Calculated properties

* Al4O5 in P-1, #2: r²SCAN density 3.50 g/cm³, energy above competing phases 61 meV/atom, cohesive energy 6.18 eV/atom, states at Fermi level 0.02 per eV per atom
* SnMoO5 in Pbcn, #60: r2SCAN+rVV10 volume 12 Å³/atom
* La3Mn2N6 in I4/mmm, #139: r²SCAN volume 14 Å³/atom
* Li7CrN4 in P-43m, #215: r²SCAN density 2.41 g/cm³, energy above competing phases 47 meV/atom, cohesive energy 3.49 eV/atom, states at Fermi level 0.23 per eV per atom
* SbBrCl3 in P1: optB86b-vdW density 3.32 g/cm³, energy above competing phases 57 meV/atom
* Hf3W6Si10O35 in C2, #5: r2SCAN+U formation energy -2.8 eV/atom
* MnFe6(PO4)8 in Pm: r2SCAN+U (remark: the magnetic order is undecided) net magnetic moment 0.1 μB/atom
* CrNiSi2 in C2/m, #12: r²SCAN largest atomic moment 1.31 μB, magnetisation 0.00 T, size of the spin polarisation at Fermi level 0.00 %, lead of parallel spins over the best other order -24 meV per magnetic atom